{"formula": "manganese sulfide (MnS2)", "sg": "#186", "case": "two-dimensional crystal, 2 layers thick", "xc": "MS1", "ionization potential [eV]": 5.67}
{"formula": "uranium rhodium germanide (URh2Ge2)", "sg": "#67", "xc": "PBEsol", "remark": "not the ground state", "density of states within about 0.4 eV of the Fermi level [states/eV per atom]": 1.671, "spin polarisation near the Fermi level [%]": 61.44, "largest spin moment on one atom [μB]": 1.844}
{"formula": "InCoSb", "sg": "F-43m", "case": "Ir substituting for Co, 1 in 8", "xc": "r2SCAN", "lattice constant a [Å]": 6.178, "mean distance from the doped site to its 8 nearest neighbours [Å]": 2.737, "change in volume per atom [%]": 1.555}
{"formula": "SrRu2O6", "sg": "P-31m", "case": "F substituting for O, 1 in 18", "xc": "SevenNet-l3i5+D3(BJ) (machine-learned potential)", "remark": "doubtful: the cells may differ in a second way, such as a distortion that only some of them made, so their differences needn't come from the stated change", "substitution energy [eV]": -1.33}
{"formula": "ScAgGe", "sg": "P-6m2", "xc": "r2SCAN+SOC", "density of states within about 0.2 eV of the Fermi level [states/eV per atom]": 0.246}
{"formula": "Rh3Pt5", "sg": "I4/mmm", "xc": "optB86b-vdW", "remark": "doubtful: it includes the strain energy of another functional's geometry", "formation energy [eV/atom]": -0.01}
{"formula": "Ga2BP3", "sg": "#156", "case": "(11-20)-oriented surface, 5.4 Å thin film", "xc": "r2SCAN", "surface energy [J/m2]": 0.85}
{"formula": "LiCaGaN2", "sg": "P21/c", "case": "(010) surface, 10.3 Å film", "xc": "PBEsol+D3", "electron affinity [eV]": 1.88}
{"formula": "Hf-Co compound HfCo2", "sg": "#227", "xc": "r2SCAN", "density of states within about 0.4 eV of the Fermi level [states/eV per atom]": 1.251}
{"formula": "Sn2Pb4ZnMgSe4S4", "sg": "#6", "xc": "PBEsol", "remark": "doubtful: the cell and its end members may not have kept one structure", "energy of mixing from MgPb2SnSe2S2 and ZnPb2SnSe2S2 in the P21/m structure [meV/atom]": 6.688}
{"formula": "W-Co-Pt compound WCo5Pt6", "sg": "#65", "xc": "EAM (force field)", "volume [Å³/atom]": 13.5}
{"formula": "Ag2SnTe3", "sg": "Fdd2", "case": "I substituting for Te (site 1 of 3), 1 in 12", "xc": "TM", "remark": "doubtful: it includes the strain energy of another functional's geometry", "substitution energy [eV]": 0.12}
{"formula": "Li3SbO4", "sg": "#13", "case": "(110)-oriented surface, 7.6 Å thin film", "xc": "HSE06", "calculated band gap [eV]": 3.17}
{"formula": "indium telluride (In7Te10)", "sg": "#155", "case": "substitutional nickel impurity at the indium site (site 1 of 3), 1-in-14 replacement", "xc": "r2SCAN", "remark": "doubtful: the run may have ended in a false, metastable or unconverged electronic or spin state", "substitution energy [eV]": 1.98}
{"formula": "RbAgS3", "case": "(001) film, about 10 Å thick (on the ordered crystal's own axes)", "xc": "vdW-DF2", "calculated band gap [eV]": 1.50}
{"formula": "CdZnO2", "sg": "Cmc21", "case": "(010) surface, 6.3 Å film", "xc": "HSEsol", "remark": "doubtful: this k-mesh is coarse for a metal", "electron affinity [eV]": 4.63}
{"formula": "indium telluride (In3Te4)", "sg": "#215", "xc": "r2SCAN+D3(BJ)", "density of states within about 0.4 eV of the Fermi level [states/eV per atom]": 0.526}
{"formula": "Ta-W compound Ta4W5", "sg": "#139", "case": "substitutional niobium impurity at the tungsten site (next to 8 W), 1-in-15 replacement", "xc": "vdW-DF3-opt2", "density of states within about 0.4 eV of the Fermi level [states/eV per atom]": 0.722}
{"formula": "sodium indium oxide (Na5InO4)", "sg": "#59", "case": "(010)-oriented surface, 15.2 Å thin film", "xc": "MVS", "ionization potential [eV]": 3.77}
{"formula": "Ga4InAsSb4", "sg": "#160", "case": "(11-20)-oriented surface, 8.6 Å thin film", "xc": "PET-OMat-S (machine-learned potential)", "surface energy [J/m2]": 0.38}
{"formula": "InGa2As2Sb", "sg": "Cm", "case": "neutral Ga vacancy (next to 3 As and 1 Sb), 36-atom cell", "xc": "r2SCAN", "mean outward shift of the defect site's first shell of neighbours [Å]": -0.212, "largest shift of a host atom [Å]": 0.372}
{"formula": "mercury zinc cadmium telluride (Hg6ZnCdTe8)", "sg": "#1", "xc": "BEEF-vdW", "formation energy [eV/atom]": -0.14}
{"formula": "Ag7Cu", "sg": "P-1", "case": "neutral Cu-on-Ag antisite (site 1 of 4), 24-atom cell, Cu-rich", "xc": "r2SCAN+SOC", "remark": "doubtful: it includes the strain energy of another functional's geometry", "formation energy [eV]": 0.41}
{"formula": "Zr3Rh2AuAl3", "sg": "P-62m", "xc": "PBEsol", "density of states within about 0.2 eV of the Fermi level [states/eV per atom]": 0.379, "shear modulus (Hill average) [GPa]": 61.07, "Young's modulus (Hill average) [GPa]": 161.9, "elastic constant C11 [GPa]": 246.4, "elastic constant C12 [GPa]": 97.52, "elastic constant C13 [GPa]": 136.0}